We ran rev-vdW-DF2 with HSE06 band edges on Ba incorporated on the Sc sublattice (BaSc) in C-type scandium oxide (at the 8a Wyckoff position, CN = 6 (O), d_avg = 2.12 Å, Δμi = 0 for all exchanged species, referenced to the pure elements) (remark: not converged with the cell's size; not checked against measurements) and found that its formation energy with Fermi level in mid gap is 4.70 eV and its most stable charge with Fermi level in mid gap is -1 e.
We ran RPBE//rev-vdW-DF2 on NH-precovered Mo(321) (12.6 NH per nm²) with adsorbed NH2 (cell cross-section 1.11 nm^2) (remark: the same calculation in rev-vdW-DF2 missed its lab check on clean surfaces) and found that its formation energy (against NH3(g) and H2(g)) is -1.04 eV and its change in adsorption energy from the clean surface (positive if weaker) is 0.27 eV.
We ran ωB97X-D3(BJ) on the gas-phase protolysis Rh(hfac)(CO)2 + HI → RhI(CO)2 + Hhfac (Hhfac: hexafluoroacetylacetone (enol), hfac: hexafluoroacetylacetonate) and found that its reaction entropy at 298 K and 1 bar is 55.9 J/(mol K) and its zero-point contribution to the reaction enthalpy is 12.4 kJ/mol.
When Si3Ge in the P-4m2 structure with 2.08% substitution of Si by Ti (7.5×10²⁰ cm⁻³) (ordered alloy, periodic array of neutral dopants, site beside 2 Si and 2 Ge, at the undoped r2SCAN lattice, no spin-orbit coupling) is calculated with HSE06 on r²SCAN geometries (remark: not checked against measurements), the dopant scattering potential for electrons (rms matrix element times cell volume, between states 0.57 Å⁻¹ apart and 0.21 eV from the band edge) is 72 eV Å³.
We ran ωB97M(2) with measured sublimation enthalpies and rev-vdW-DF2's formation energy of the solid on the reaction TaH3Cp2(g) + 6 SiH2I2(g) → TaSi2(s) + cyclo[CH(SiH3)CHCHCHCH](g) + 3 SiI4(g) + 5/3 CH3CCH(g) + 31/6 H2(g) (remark: the same calculation in ωB97M-V missed its lab check) and found that its reaction enthalpy at 298 K is 1.81 eV.
We ran DD-PBE0 on HSE06 geometries on an In–N defect pair (InHf–NO) in m-hafnium oxide (charge -1, spin 1/2, on the O site with 3 Hf at a mean 2.08 Å, about C1 symmetry, nucleus: Hf with 6 O at 2.04 to 2.23 Å and 1 N at 2.10 Å, 2.1 Å from the atom with the most spin) (remark: this charge is never the stable one; the isotropic part lacks core polarization) and found that its isotropic ¹⁷⁷Hf hyperfine coupling a is -25.3 MHz and its axial ¹⁷⁷Hf hyperfine coupling b (A∥ = a + 2b) is 1.06 MHz.
When a bilayer of GaSe-type GaInTe2 (Te-Ga-In-Te from the bottom) on GaSe-type GaInTe2 (Te-In-Ga-Te from the bottom) in AbbA BccB stacking (stacking order: bottom → top, anions: uppercase) is calculated with LDA (remark: not checked against measurements), the interlayer spacing between the facing atomic planes is 3.188 Å, the electrostatic potential step (vacuum above minus below) is -71.7 mV, the interlayer shear mode of rigid layers is 14.5 cm-1, the interlayer breathing mode of rigid layers is 22.0 cm-1 and the mean electrostatic potential at the upper layer's atoms minus the lower's is -74.9 mV.
We ran r²SCAN+rVV10 on an isolated slab with 6 metal-atom layers built from bulk ferroelectric Pca21 ZrO2 in the (001) orientation (c-axis polarization, (1×2) surface cell, passivated with 2 OH⁻ at the positive polar face and 2 H⁺ at the negative polar face, 1 Al on Zr sites plus 1 F on O sites in a 53 Å² cell, dopants in the top cation layer at the positive polar face) (remark: not checked against measurements) and found that its mean effective coordination number of Al is 4.9, its mean bond length of Al is 1.847 Å, its mean Bader charge of Al is 2.50 e, its mean number of cations bound to F is 2, its mean bond length of F is 2.020 Å and its mean Bader charge of F is -0.85 e.